Computed values

r2SCAN run on Rb2NbF6 (P-3m1), (01-11) surface, ending in 2 F over F finished: filled surface states above valence top = 0.13 eV, tensile surface stress averaged over directions = 0.3 N/m